InGaZnO₄ (amorphous, quench rate = 3 K/ps), O atom (neighbours Ga at 1.84 Å (which has 4 O), Ga at 1.86 Å (4 O), In at 2.18 Å (5 O)), defect-free, melt-quenched sample 3, broadened by 1 eV, energy scale aligned to the experimental peak of ZnO; LAK with a full core hole on r²SCAN geometries (remark: not checked against measurements; a learned potential made the glass); O K-edge XANES peak height (absolute cross section, peak 1 of 2): 1.07 Mb; oxygen K-edge photoabsorption cross section at peak 2 of 2: 0.32 Mb
amorphous 1:3:2 indium-gallium-zinc oxide, O atom (neighbours Zn at 1.97 Å (which has 4 O), Zn at 2.00 Å (4 O), Zn at 2.07 Å (4 O), In at 2.09 Å (5 O)), defect-free, melt-quenched sample 4, broadened by 1 eV, energy scale aligned to the experimental peak of ZnO; r²SCAN with half a core hole (remark: not checked against measurements; a learned potential made the glass); O K-edge XANES peak height (absolute cross section, peak 1 of 3): 0.98 Mb; oxygen K-edge photoabsorption cross section at peak 2 of 3: 1.15 Mb; maximum cross-section of the 3rd of 3 peaks in the O K-edge absorption spectrum: 0.46 Mb
amorphous In-Ga-Zn oxide (In:Ga:Zn = 1:2:1), O atom (neighbours Ga at 1.90 Å (which has 4 O), Zn at 1.99 Å (4 O), In at 2.13 Å (6 O), In at 2.20 Å (6 O)), defect-free, quenched sample 4, 1 eV broadening, energy scale calibrated to ZnO's measured peak; r²SCAN with a full core hole (remark: not checked against measurements; a learned potential made the glass); O K-edge XANES peak height (absolute cross section, peak 1 of 2): 1.35 Mb; oxygen K-edge photoabsorption cross section at peak 2 of 2: 0.84 Mb
amorphous 10:1:1 indium-gallium-zinc oxide, O atom (neighbours Ga at 1.86 Å (which has 4 O), In at 2.06 Å (5 O), In at 2.17 Å (3 O); 3.22 Å from the defect) at an O vacancy (charge 0; the missing O was bonded to 3 In; nearest metals In at 1.4 Å, In at 2.1 Å, In at 2.2 Å, In at 3.2 Å and In at 3.6 Å), 1 eV smearing, energy calibration from the experimental ZnO peak position; LAK with a full core hole on r²SCAN geometries (remark: not checked against measurements; a learned potential made the glass); O K-edge XANES peak height (absolute cross section, peak 1 of 3): 1.06 Mb; oxygen K-edge photoabsorption cross section at peak 2 of 3: 0.64 Mb; maximum cross-section of the 3rd of 3 peaks in the O K-edge absorption spectrum: 0.60 Mb